Computed values

## Hg4Br (C2/m)
r2SCAN+rVV10 results
theoretical bandgap energy: 0.00 eV

## Mn3RhAs4 (P2/m, #10)
DFT-HSE06 results
theoretical bandgap energy: 0.00 eV

## Ba4Ag3Te (Pm, #6)
DFT-r2SCAN results
theoretical bandgap energy: 0.00 eV

## Pb3Te2I2 (C2/m)
DFT-HSE06 results
theoretical bandgap energy: 1.65 eV

## MnPO4 (P-1)
DFT-HSE06 results
theoretical bandgap energy: 3.07 eV

## LuAgOTe (P4/nmm, #129)
DFT-HSE06 results
theoretical bandgap energy: 1.79 eV

## FeSn(PO4)2 (P2_1/m, #11)
DFT-HSE06 results
theoretical bandgap energy: 2.25 eV

## Ba3GaSe4Cl (Pnma)
r2SCAN+rVV10 results
theoretical bandgap energy: 3.20 eV

## Sr2CuO2Br2 (I4/mmm, #139)
DFT-HSE06 results
theoretical bandgap energy: 2.69 eV

## AuSnTe (Pca2_1, #29)
DFT-HSE06 results
theoretical bandgap energy: 0.00 eV

## α-B2O3
GW (G0W0 from r2SCAN) results
theoretical bandgap energy: 10.29 eV
measured: band gap 9.0 eV (α, hexagonal)

## PtGeAs (Pbca)
DFT-HSE06 results
theoretical bandgap energy: 0.36 eV

## RaNi4O8 (R-3m, #166)
r2SCAN+U results
theoretical bandgap energy: 0.43 eV

## Sr2AgGa4Ge3 (P-4m2)
DFT-r2SCAN results
theoretical bandgap energy: 0.00 eV

## In4CrBr7 (C2/m)
DFT-HSE06 results
theoretical bandgap energy: 0.00 eV

## La3PtCu2In3 (P-62m, #189)
DFT-r2SCAN results
theoretical bandgap energy: 0.00 eV

## CaBi2(O2)(PO4)2 (Fdd2, #43)
DFT-HSE06 results
theoretical bandgap energy: 3.10 eV

## Fe2Rh (I4/mmm)
DFT-r2SCAN results
theoretical bandgap energy: 0.00 eV

## Na3Dy2BiTe6 (C2/m, #12)
DFT-HSE06 results
remark: 4f levels left out
theoretical bandgap energy: 2.51 eV

## MgCr2HfS6 (R3, #146)
DFT-HSE06 results
theoretical bandgap energy: 1.48 eV

## FeAgSb6 (C2/m)
DFT-HSE06 results
theoretical bandgap energy: 0.00 eV

## CdSn2O2BrCl (Cm, #8)
DFT-HSE06 results
theoretical bandgap energy: 2.84 eV

## Cs2SrZn3F12 (R-3m, #166)
DFT-HSE06 results
theoretical bandgap energy: 0.00 eV

## TiTaF (Cm, #8)
DFT-HSE06 results
theoretical bandgap energy: 0.00 eV

## RbTh2(PO4)3 (C2/c, #15)
DFT-HSE06 results
theoretical bandgap energy: 6.97 eV

## MgGaAlS4 (Imma, #74)
DFT-r2SCAN results
theoretical bandgap energy: 1.33 eV

## Ce4CmO10 (I4/mmm, #139)
DFT-HSE06 results
theoretical bandgap energy: 1.37 eV

## RbZnSb (P-6m2, #187)
DFT-HSE06 results
theoretical bandgap energy: 1.19 eV

## Gd2CI2 (P-3m1, #164)
DFT-HSE06 results
theoretical bandgap energy: 1.08 eV

## V6FeNi (Pm-3)
DFT-r2SCAN results
theoretical bandgap energy: 0.00 eV

## Cu3S2 (R32, #155)
DFT-HSE06 results
theoretical bandgap energy: 0.00 eV

## CdMnH2Cl8 (C2/m, #12)
DFT-HSE06 results
theoretical bandgap energy: 1.86 eV